Computed values

Q: What does r²SCAN+U give for NpRb$_3$Ge$_2$O$_8$ (C2/m, No. 12)?
A: The mean Bader basin volume (Rb) is 25.3 Å³, the mean Bader basin volume (Np) is 15.3 Å³, the mean Bader basin volume (Ge) is 8.1 Å³ and the mean Bader basin volume (O) is 16.9 Å³.

Task: estimate the r²SCAN+rVV10 result for Cs$_3$AsSe$_4$ (Pnma, No. 62).
Answer: field gradient Vzz (As) 1.41 ×10²¹ V/m², field gradient's asymmetry (As) 0.61, quadrupole coupling size (As) 10.6 MHz and highest NQR line (As) 5.63 MHz